r2SCAN+rVV10//rev-vdW-DF2 predicts that CH3NHCH2 adsorbed on Mo(110) (remark: the same calculation in rev-vdW-DF2 missed its lab check) has an energy of formation from CH4(g), NH3(g) and H2(g) of 0.73 eV.